Formula & Space group & System & Functional & Bandgap calculated with the DD-RSH-CAM functional [eV] \\
\hline
K2Mg6NaO12RbSn2 & C2/m, No. 12 & - & DD-RSH-CAM & 6.86 \\
GaKO6Ti2 & Cmcm, No. 63 & - & DD-RSH-CAM & 6.75 \\
BaO4Ra & P21/m, No. 11 & - & DD-RSH-CAM & 6.88 \\
Na6Nb5SbF36 & P1 & - & DD-RSH-CAM & 12.09 \\
Cl4Ge7Se12 & P-4, No. 81 & - & DD-RSH-CAM & 3.12 \\
Cs4F3Sn & I-43m, No. 217 & - & DD-RSH-CAM & 3.68 \\
K2S & Pnma, No. 62 & atoms: as cut & DD-RSH-CAM & 4.74 \\
BCsSe2 & R-3c, No. 167 & - & DD-RSH-CAM & 4.75 \\